Calculated properties

We ran r2SCAN on Ag7Al3 (Pmmn) and found that its ΔE$_{f}$ is 0.0 eV atom⁻¹.
When Li$_{2}$PbI$_{4}$ (Cmmm) is calculated with r2SCAN+rVV10, the ΔE$_{f}$ is -1.1 eV atom⁻¹.
When Ba2La(CO3)3F (P21/m) is calculated with r2SCAN, the ΔE$_{f}$ is -2.6 eV atom⁻¹.
When SrHf4N6 (Cmcm) is calculated with r2SCAN, the ΔE$_{f}$ is -1.8 eV atom⁻¹.
We ran r2SCAN on SrGaAs (P3m1) and found that its ΔE$_{f}$ is -0.8 eV atom⁻¹.
When Ti3SnC2 MAX phase (P63/mmc) is calculated with r2SCAN+rVV10, the ΔE$_{f}$ is -0.9 eV atom⁻¹.
We ran r2SCAN+rVV10 on ScGeSe3 (Cmc21) and found that its ΔE$_{f}$ is -1.0 eV atom⁻¹.
When Sr$_{3}$Au$_{2}$ (R$\bar{3}$) is calculated with r2SCAN, the ΔE$_{f}$ is -0.7 eV atom⁻¹.
We ran r2SCAN+rVV10 on Na$_{2}$CdSnSe$_{4}$ (I$\bar{4}$2m) and found that its ΔE$_{f}$ is -0.8 eV atom⁻¹.
We ran r2SCAN on Chevrel phase LiMo$_{6}$Se$_{8}$ and found that its ΔE$_{f}$ is -0.7 eV atom⁻¹.
When BaSrLuBiO$_{6}$ (Pc) is calculated with r2SCAN+rVV10, the ΔE$_{f}$ is -2.7 eV atom⁻¹.
When CaTe (Pm-3m) is calculated with r2SCAN+rVV10, the ΔE$_{f}$ is -1.6 eV atom⁻¹. Measurements on CaTe (B1, Fm-3m) find a formation enthalpy of -1.366 eV/atom (298.15 K).
We ran r2SCAN on Y$_{2}$Au$_{3}$Cd$_{3}$ (R3m) and found that its ΔE$_{f}$ is -0.6 eV atom⁻¹.
When Mg$_{4}$Ti$_{5}$SnO$_{16}$ (Cm) is calculated with r2SCANh, the ΔE$_{f}$ is -3.0 eV atom⁻¹.
When Sr$_{7}$MgAl$_{12}$O$_{24}$Se$_{2}$ (R3m) is calculated with r2SCAN, the ΔE$_{f}$ is -3.2 eV atom⁻¹.
When KV$_{8}$O$_{14}$ (Pmc2$_{1}$) is calculated with r2SCAN, the ΔE$_{f}$ is -2.5 eV atom⁻¹.